Sb_4 on clean Ge(100)-p(2×2) with buckled dimers, most favorable adsorption geometry found, cluster unreacted with the surface by PBEsol (remark: the same calculation in r2SCAN+rVV10 missed its lab check) => Eb/n relative to isolated gas-phase atoms (positive = bound) 3.43 eV, fragmentation energy into adsorbed clusters of 2 and 2 atoms -0.16 eV
Ni_2 cluster on Si(111):H with each top-layer Si atom bonded to one H, lowest-energy configuration found, surface reaction allowed by HSE06+D3(BJ)//r²SCAN+rVV10 (remark: the same calculation in r2SCAN+rVV10 missed its lab check; an atom lies within the surface; the lowest form lies wholly beneath the top layer; it reacts with the surface, and a lower structure may well be missing) => Eb/n relative to isolated gas-phase atoms (positive = bound) 3.19 eV
6-atom Pd cluster on α-cristobalite SiO₂(101) at 4.9 F nm⁻², most favorable adsorption geometry found, cluster unreacted with the surface by HSE06+D3(BJ)//r²SCAN+rVV10 (remark: the same calculation in r2SCAN+rVV10 missed its lab check) => Eb/n relative to isolated gas-phase atoms (positive = bound) 1.72 eV
Nb_3/TiO₂(110) (rutile, clean surface), most favorable adsorption geometry found, cluster unreacted with the surface by PBEsol (remark: the same calculation in r2SCAN+rVV10 missed its lab check; rests on an intact structure that is metastable against reacting with the surface; the program warned about an electronic state; depends on the slab's thickness) => Eb/n relative to isolated gas-phase atoms (positive = bound) 5.99 eV
supported Nb_6 cluster on bare GaAs(110), most favorable adsorption geometry found, cluster unreacted with the surface by PBEsol (remark: the same calculation in r2SCAN+rVV10 missed its lab check; an atom lies within the surface; a larger cell may hold a lower, longer shape; rests on an intact structure that is metastable against reacting with the surface; the program warned about an electronic state) => Eb/n relative to isolated gas-phase atoms (positive = bound) 6.44 eV
cluster of 3 Pt atoms on a single layer of 1T-PtSe₂, most favorable adsorption geometry found, cluster unreacted with the surface by PBEsol (remark: the same calculation in r2SCAN+rVV10 missed its lab check; rests on an intact structure that is metastable against reacting with the surface; the program warned about an electronic state) => Eb/n relative to isolated gas-phase atoms (positive = bound) 4.25 eV
Nb_5/α-Al₂O₃(0001) (clean surface), most favorable adsorption geometry found, cluster unreacted with the surface by PBEsol (remark: the same calculation in r2SCAN+rVV10 missed its lab check; the program warned about an electronic state; the flat form isn't level) => Eb/n relative to isolated gas-phase atoms (positive = bound) 5.67 eV
Nb_3 on clean monoclinic HfO₂(1̄11), most favorable adsorption geometry found, cluster unreacted with the surface by rev-vdW-DF2 (remark: the same calculation in r2SCAN+rVV10 missed its lab check; the program warned about an electronic state) => Eb/n relative to isolated gas-phase atoms (positive = bound) 5.10 eV